compound & symmetry & case & functional & remark & formation energy [eV/atom] \\
\hline
cubic BaCd4La & F-43m & - & PET-MAD-S 1.6 (machine-learned potential) & - & -0.33 \\
HfTiN2O & Cm & - & PBEsol & - & -2.14 \\
O3-type NaS2V & - & - & revPBE & not the ground state & -1.07 \\
monoclinic AlAs3In4P2 & C2 & - & PBEsol & - & -0.25 \\
cubic AgCuPtSn & F-43m & - & PBEsol & - & -0.14 \\
tetragonal C2MnOs4P & I4/mcm & - & PBE & - & 0.37 \\
CuSnO2 & P4mm & - & PBE+D3(BJ) & - & -0.82 \\
PbSc2ZrO6 & P21/c & - & PBE & doubtful: it includes the strain energy of another functional's geometry & -2.80 \\
trigonal CdS2Zn & P3m1 & - & PET-OMAD-S (machine-learned potential) & - & -0.70 \\
NbPtS4 & P2/m & - & SevenNet-l3i5 (machine-learned potential) & doubtful: it includes the strain energy of another functional's geometry & -0.61 \\
TiTaAlC & P-3m1 & P-3m1 order with 17% unlike pairs & r2SCAN & doubtful: it includes the strain energy of another functional's geometry & -0.74 \\
InBAsBi & R3m & - & r2SCAN & - & 0.22 \\
cubic In4MgO8Zn & F-43m & - & PBE & - & -1.69 \\
rhombohedral O6TiZn2Zr & R3 & - & PBE & - & -2.46 \\
cubic NbO3Pb & Pm-3m & - & r2SCAN & doubtful: it includes the strain energy of another functional's geometry & -2.22 \\
tetragonal CoFe4O5 & I4/mmm & - & AM05 & doubtful: it includes the strain energy of another functional's geometry & -0.88 \\